Simulation summary

- CH3CH2CH2CH2(a) → CH3CH2CH2CH(a) + H(a) on the Al-terminated (001) face of θ-CuAl2: RPBE//rev-vdW-DF2 (remark: not checked against measurements) reaction energy for separately adsorbed reactants and products 0.10 eV
- gaseous NiH(NH2)Cl2: r2SCAN-D4//ωB97X-V (remark: spin-contaminated; a species has a lower, rearranged form) ET − ES 30.9 kJ mol⁻¹
- atomic F adsorbed on fluorinated rutile GeO2(110), with 5.6 terminal F and 5.6 bridging F per nm², coverage of 0.93 × 10¹⁴ cm⁻²: rev-vdW-DF2//r2SCAN+rVV10 (remark: not checked against measurements; depends on the slab's thickness) E_slab+ads − E_slab − E_ads,free -0.25 eV, energy of adsorption from half an isolated F2 molecule 0.93 eV
- the gas-phase dissociative ionization e⁻ + TiCpBr → TiCp⁺ + Br + 2 e⁻: r2SCAN-D4//ωB97X-D3(BJ) (remark: not checked against measurements) thermochemical threshold at 0 K 10.45 eV
- 4H-SiC (space group P6_3mc), N_{i}-N_{C} pair, 4H polytype, charge state 0, point group Cs: PBEsol at r2SCAN's lattice d(N–N) at the defect 1.400 Å
- pristine aluminum (111) substrate, C atom (bonded to 3 H and C; one of 2 alike) of intact adsorbed ZnEt2, coverage 0.91 × 10¹⁴ cm⁻²: r2SCAN+rVV10 (remark: at best metastable, as a reacted form is lower) shortest C–H bond length 1.09 Å, d_max(C–H) 1.10 Å, bonded C–C distance 1.52 Å, Δz above the uppermost heavy atom of the adsorbate-free surface 3.8 Å
- clean TiN(100), WCl5 adsorbed on a full inhibitor layer of acetic acid (bound by AcOH → C2H3O2* + ½ H2; 5.6 per nm²), simulation cell cross-section 1.78 nm²: rev-vdW-DF2//r2SCAN+rVV10 (remark: not checked against measurements; the adsorbed precursor is ionized, so this holds only at about one per cell) adsorption energy of the intact molecule, negative when bound -1.09 eV
- gas-phase dissociative ionization e⁻ + AlMePh → AlMe + Ph⁺ + 2 e⁻: r2SCAN-D4//ωB97X-D3(BJ) (remark: not checked against measurements) thermochemical threshold at 0 K 10.65 eV